First-principles data

Formula & System & Theory & Remark & Result \\
\hline
InGaZnO$_{4}$ (amorphous, quench rate = 270 K/ps) & Zn atom (bonded to 4 O at 1.95 to 2.05 Å), melt-quench model no. 5, without defects & r2SCAN with semicore states & such values missed their lab check; a learned potential made the glass & electric quadrupole interaction constant C_Q(⁶⁷Zn) 21.8 MHz \\
amorphous In-Zn oxide (In:Zn = 1:1) & Zn atom (bonded to 4 O; 3.47 Å from the defect) at an O vacancy holding one H (charge +1; as H on metal; the missing O was bonded to 3 In and 1 Zn; nearest metals In at 2.0 Å, In at 2.3 Å, In at 2.5 Å, Zn at 2.6 Å and Zn at 2.6 Å) & LAK on r2SCAN geometries & such values missed their lab check; a learned potential made the glass & electric quadrupole interaction constant C_Q(⁶⁷Zn) 22.5 MHz \\
amorphous In-Zn-O with In:Zn = 1:3 & Zn atom (bonded to 4 O at 1.92 to 2.10 Å), melt-quench model no. 1, without defects & LAK on r2SCAN geometries & such values missed their lab check; a learned potential made the glass & electric quadrupole interaction constant C_Q(⁶⁷Zn) 36.4 MHz \\
a-In–Ga–Zn–O with cation ratio In:Ga:Zn = 1:1:2 & Zn atom (bonded to 5 O at 1.93 to 2.15 Å), melt-quench model no. 6, without defects & r²SCAN & such values missed their lab check; a learned potential made the glass & electric quadrupole interaction constant C_Q(⁶⁷Zn) -10.2 MHz; electric field gradient asymmetry parameter 0.54 \\
a-In–Ga–Zn–O with cation ratio In:Ga:Zn = 1:3:6 & Zn atom (bonded to 4 O; 3.20 Å from the defect) at interstitial H (charge -1; as H on metal; nearest metals Ga at 1.6 Å, Zn at 2.1 Å, In at 2.7 Å, Zn at 3.2 Å and Ga at 3.3 Å) & LAK on r2SCAN geometries & such values missed their lab check; a learned potential made the glass; usually not the lowest form at this charge; includes a lasting rearrangement of the glass; the sign means little, as η is near 1 & electric quadrupole interaction constant C_Q(⁶⁷Zn) -20.1 MHz \\